Computed values

Formula  Space group  Theory  Result
Mn(OH)3  P63  r2SCAN+rVV10  density 3.43 g/cm³; energy above competing phases 28 meV/atom; cohesive energy 4.15 eV/atom; states at Fermi level 0.06 per eV per atom
NaAgCO3  C2/m  r2SCAN  density 4.29 g/cm³; cohesive energy 4.71 eV/atom